{"compound": "monoclinic O9Ta2Zr2", "space_group": "#10", "method": "DFT (r2SCAN)", "formation energy [eV per atom]": -3.36}
{"compound": "trigonal Ba2BiMg4Sb3", "space_group": "#164", "method": "DFT (r2SCAN)", "formation energy [eV per atom]": -0.93}
{"compound": "orthorhombic Dy5Ga2Sn9", "space_group": "#71", "method": "DFT (r2SCAN)", "formation energy [eV per atom]": -0.57}
{"compound": "orthorhombic B4Rh5Sr2", "space_group": "#69", "method": "DFT (r2SCAN)", "formation energy [eV per atom]": -0.64}
{"compound": "MgZn7O8", "space_group": "Cm", "method": "DFT (r2SCAN)", "formation energy [eV per atom]": -1.79}
{"compound": "monoclinic NbTe3Ti", "space_group": "#8", "method": "r²SCAN+D4", "formation energy [eV per atom]": -0.66}
{"compound": "hexagonal InO", "space_group": "#194", "method": "DFT (r2SCAN)", "formation energy [eV per atom]": -1.45}
{"compound": "cubic Ba4Mo6O19", "space_group": "#197", "method": "DFT (r2SCAN)", "formation energy [eV per atom]": -2.51}
{"compound": "orthorhombic B2BeN4Si", "space_group": "#31", "method": "hybrid DFT (HSE06)", "formation energy [eV per atom]": -1.18}
{"compound": "ClGa3Ge3Na4O12 sodalite", "method": "DFT (r2SCAN)", "formation energy [eV per atom]": -2.01}
{"compound": "monoclinic O11V4Zn", "space_group": "#12", "method": "DFT (r2SCAN)", "formation energy [eV per atom]": -2.37}
{"compound": "hexagonal Cu7Ge2", "space_group": "#189", "method": "DFT-PBEsol", "formation energy [eV per atom]": 0.04}